DFT results

| formula | theory | remark | result |
|---|---|---|---|
| F-43m AlAs (110) deposited on Fd-3m Co3O4 (110) | r2SCAN+rVV10 | - | interface separation energy 2.00 J/m2; shortest film–substrate distance 1.78 Å; interface dipole 0.154 eV |
| R-3m Th3N4 (0001) deposited on P-4m2 AlInP2 (100) [zincblende (110)] | r2SCAN+rVV10 | - | interface separation energy 1.66 J/m2; shortest film–substrate distance 1.81 Å; interface dipole -1.71 eV |
| Fm-3m Pt (111) deposited on P6_3/mmc C (0001), lattice match 2 | r2SCAN+rVV10 | - | interface separation energy 0.589 J/m2; shortest film–substrate distance 3.28 Å; ΔΦ (film relative to the substrate) 1.48 eV |
| P6_3/mmc Mg (0001) deposited on R-3m RbLuO2 (0001), lattice match 3 | r2SCAN+rVV10 | this method failed a lab check: work of separation | interface separation energy 0.260 J/m2 |